Simulation summary

When tetragonal SnSi4 [I-4m2, tetragonal] is calculated with DFT-PBEsol (remark: without LO-TO splitting), the highest-frequency Γ mode without LO–TO splitting is 468 1/cm.